Crystal & Space group & Case & Theory & Remark & ³¹P A-tensor principal component of least magnitude [MHz] & Median-magnitude eigenvalue of A(³¹P) [MHz] & ³¹P A-tensor principal component of greatest magnitude [MHz] \\
\hline
zinc-blende indium phosphide & - & gallium on the phosphorus site (Ga$_\text{P}$), charge +3, spin 1/2, about Cs symmetry, nucleus: P with 4 In at 2.54 to 2.56 Å, 7.23 Å from the atom with the most spin, mean of 2 alike & HSE06 & this charge is never the stable one; the isotropic part lacks core polarization & 13.1 & 13.5 & 31.1 \\
zinc-blende gallium phosphide & F$\bar{4}$3m, cubic & nitrogen–vacancy defect pair (N$_\text{P}$–Va$_\text{Ga}$), charge -1, spin 1, about C3v symmetry, nucleus: P with 4 Ga at 2.36 to 2.37 Å, 3.92 Å from the atom with the most spin, mean of 3 alike & HSE06 & the isotropic part lacks core polarization & 4.65 & 4.89 & 23.2 \\